Ca2O2BrCl2 [C2/m]
functional: GGA-PBEsol
remark: doubtful: the cell and its end members may not have kept one structure
ΔE_mix vs. C2/m Ca2O2Cl3 and C2/m Ca2O2Br3: -21.20 meV per atom